DFT results

BEEF-vdW predicts that Ni3Co2Pt (Pm, no. 6) has a magnetic moment of 0.95 Bohr magnetons per atom.

HSE12 gives Sc on the Ta site (Sc_Ta) in TiTaMo2 (P4/mmm, no. 123) (site fraction 1/8) a mean density of states in a window of roughly ±0.4 eV centred on E_F of 1.007 states/eV per atom.

HSE06 predicts that Ta on the W site (Ta_W) in CaWO4 (C2/c, no. 15) (site fraction 1/4) has a calculated largest energy gap near the Fermi level of 4.792 eV, a calculated highest occupied to lowest unoccupied eigenvalue gap of 0.301 eV, a total magnetization of the cell of 1 μ_B and a largest on-site spin moment of 0.330 μ_B.

GAM gives a two-dimensional crystal of PtTa2S4Se2 a workfunction of 5.09 eV.